Calculated properties

## zinc-blende GaAs, substitutional gold on the gallium site, charge +1, spin 3/2, about C3v symmetry, nucleus: As with 4 Ga at 2.45 to 2.46 Å, 6.19 Å from the atom with the most spin, mean of 6 alike
HSE06 results
remark: the ground state is unsure; the isotropic part lacks core polarization; in a test radical the isotropic part was over 25% off the all-electron value
principal ⁷⁵As hyperfine value (smallest in size): -1.64 MHz
principal ⁷⁵As hyperfine value (middle in size): -2.09 MHz
principal ⁷⁵As hyperfine value (largest in size): 16.0 MHz